DFT results

Formula, Space group, Case, Functional, Remark, Result
AlN(0001) surface with three F atoms per four surface Al atoms, -, "surface Al atom (bonded to F and 3 N; 1.7 Å below the adsorbate-free surface's top heavy atom) beside reacted SiMe3Cl (split into C3H9Si (on F) and Cl (on Al)), coverage 1.00 per nm²", HSE06 ΔSCF on r2SCAN+rVV10 geometries, "its lab check passed, but had no case like this; the slab has an unscreened polarization field; the slab's own field lowers the top's lines by roughly 0.55 eV against the substrate's; other products may be lower", binding energy offset of the aluminum 2p3/2 photoemission peak from the substrate's own peak -0.39 eV
isolated slab with 6 metal-atom layers built from bulk P42/nmc Hf0.5Zr0.5O2 in the (101) orientation, -, "indexed on a 3.6 × 3.6 × 5.2 Å cell, Hf and Zr in alternate planes, bare, doped with 1 Ba for Hf and 1 O vacancy per 45 Å² cell, dopants in the second cation layer", one-shot HSE06 on r2SCAN+rVV10 orbitals and geometries, not checked against measurements; the doped film is only metastable; the k-mesh can miss a band edge, ionization energy of the surface near the dopants 7.23 eV; ionization energy (IE) on the side opposite the dopants 7.90 eV; electron affinity of the surface near the dopants 1.64 eV; surface electron affinity on the side of the slab furthest from the dopant atoms 2.31 eV; theoretical VBM–CBM gap (counting any surface states) 5.59 eV
atomic F adsorbed on Si-terminated MnP-type RhSi(011) (axes b < a < c) precovered with 7.6 F per nm², -, 1.58 nm² cell, rev-vdW-DF2, "the surface itself rearranges; the layer rearranges into a higher form than its reference, and a lower one may exist; an adsorbed state may be short-lived; the search may have missed a lower arrangement of the layer", net QTAIM charge on the adsorbate -0.84 e; Δφ on adsorption 0.03 eV; highest unscaled harmonic adsorbate frequency ω_max 644 cm^-1
bare m-ZrO2(-111) surface, -, "ordered monolayer of the phosphonic acid C6H2F5O3P (R-PO(OH)2 → RPO3H* + H*, R = pentafluorophenyl, H* on a surface anion), 3.38 molecules per nm², 3 per cell", r2SCAN+rVV10 on rev-vdW-DF2 geometries, "not checked against measurements; protons moved, so the layer isn't quite the equation's product", energy change per molecule on reaction of the gas with the uncoated surface (negative if energy is released) -3.76 eV
an extra Al atom in amorphous GeS2, -, Fermi level at mid-gap, DD-PBE0 on r2SCAN geometries, "not checked against measurements; a learned potential made the glass; the cell was lower at charge 0, which isn't counted; the guest binds to a flaw of the glass in some cells", thermodynamically stable charge state 1 e
cubic Rh, "Fm-3m, cubic", "free-standing 1.67 nm diameter [110] nanowire, 43 atoms per repeat", PBEsol on rescaled r2SCAN geometries, this method missed its lab check on elements' work functions, WF 5.05 eV
"Si-Si bond rupture of SiHF-Si under attack by water (with help from NH3) in aqueous solution, on an edge of a ten-atom cage of silicon with H caps, as on a (100) face (cluster model)", -, "3 further explicit waters, etchant at 1 mol/L, associative path", ωB97M-V/C-PCM//B3LYP-D4, this method missed its lab check; the change with temperature is unreliable, lg(k/s⁻¹) per bond from Eyring theory at 80 °C and c(etchant) = 1 mol/L 6.3
amorphous Ru30Al45C25 (a-Ru30Al45C25), -, melt-quenched, DFT (PBEsol), some light atoms bonded to each other; not fully relaxed; a learned potential made the glass, typical spacing between each carbon atom and the closest other carbon atom 1.89 Å; typical C–Ru distance (closest Ru to each C) 2.01 Å; typical C–Al distance (closest Al to each C) 2.11 Å; typical spacing between each ruthenium atom and the closest other ruthenium atom 2.80 Å; typical Ru–Al distance (closest Al to each Ru) 2.47 Å; typical spacing between each aluminum atom and the closest other aluminum atom 2.70 Å